First-principles data

## rhombohedral Co3IrSb4Te4 in R3, No. 146
GGA-PBEsol results
E_f: -0.29 eV atom⁻¹

## monoclinic ordered BaYAgSe0.5S2.5 in Cm, No. 8
MACE-MPA-0 (machine-learned potential) results
atomic volume: 25.6 Å^3/atom

## monoclinic magnesium sesquicarbide (Mg2C3) in C2/m, No. 12, -1.5% biaxial strain in the (100) plane
r2SCAN+rVV10 results
atomic volume: 10.6 Å^3/atom

## trigonal Ga2AlN3 in P3m1, No. 156, +1% uniaxial strain along [0001]
r²SCAN results
atomic volume: 11.2 Å^3/atom